Computed values

Task: estimate the GGA-PBEsol result for the (111) surface of Nb in Im-3m (6.6 Å film).
Answer: surface energy γ 2.66 J/m^2
When Nb (Im-3m) is measured, the mean surface energy is 2.1 J/m² (high temperature, printed temperature unit doubtful).

Q: What does GGA-PBE give for the ordered Cd0.5Zn0.5Te(11-20) surface in P3m1, no. 156 (6.8 Å thin film)?
A: The surface energy γ is 0.18 J/m^2.

Task: estimate the GGA-PBEsol result for ordered Hf0.8Zr0.2Se2 in P-3m1, no. 164 (remark: doubtful: it includes the strain energy of another functional's geometry).
Answer: formation enthalpy -1.33 eV per atom

Q: What does r²SCAN give for the (11-20) surface of Ga2AlP2As in P3m1 (5.9 Å film)?
A: The IP is 5.63 eV.

Q: What does r²SCAN give for the Al_P^{0} defect in AlPS4 in I-4, no. 82 (30-site supercell)?
A: The computed width of the largest electronic gap close to E_F is 2.360 eV and the computed E_LUMO − E_HOMO is 0.488 eV.

Q: What does GGA-PBE give for Pb3GeTeSe3 in Cm, no. 8?
A: The formation enthalpy is -0.42 eV per atom.

Q: What does GGA-PBE give for the In2CTe(11-20) surface in R3m, no. 160 (8.0 Å thin film)?
A: The IP is 4.86 eV.

Q: What does PET-MAD-S 1.6 (machine-learned potential) give for InAlGaAs3 in C222_1, no. 20?
A: The V/N is 24.6 Å³/atom.

Q: What does PBE+D3 give for Al7Ga2P3As6 in Cm?
A: The harmonic average of the effective mass of holes over crystal directions is 0.247 mₑ.

Task: estimate the r²SCAN result for the V_Ni^{0} defect in RhNiAs in P4/nmm, no. 129 (24-atom supercell, referenced to the pure elements) (remark: doubtful: it includes the strain energy of another functional's geometry).
Answer: energy of formation 0.21 eV

Q: What does GGA-PBEsol give for normal spinel Mg2SnO4?
A: The V/N is 11.3 Å³/atom.

Q: What does PET-OMat-S (machine-learned potential) give for the Fe_Os^{0} defect in OsFeNi6 in C2/m, no. 12 (32-atom supercell, referenced to the pure elements)?
A: The energy of formation is -0.84 eV.

Q: What does r2SCAN+D3(BJ) give for W2Mo2S5Se3 in P3m1, no. 156?
A: The unit cell dimension a is 3.218 Å and the cell length c is 25.25 Å.

Q: What does RPBE give for zincblende ZnTe?
A: The longitudinal wave velocity of the polycrystalline aggregate is 3.822 km s⁻¹, the isotropic aggregate V_S is 2.086 km s⁻¹ and the Debye characteristic temperature from elastic data is 218.9 K.
Experimentally, it has a longitudinal speed of sound of 3.8 km/s (298 K) and a Debye temperature of 226 K (sphalerite, 0 K).

Q: What does GGA-PBEsol give for the rutile NiF2(001) surface (4.6 Å thin film) (remark: doubtful)?
A: The mean nearest-neighbor separation is 1.832 Å, the film thickness t from the outermost nuclear positions is 2.849 Å and the shortest nearest-neighbor distance is 1.829 Å.

Task: estimate the PET-OMat-S (machine-learned potential) result for the (110) facet of sinoite (Si2N2O) (4.7 Å thin film).
Answer: surface energy γ 1.81 J/m^2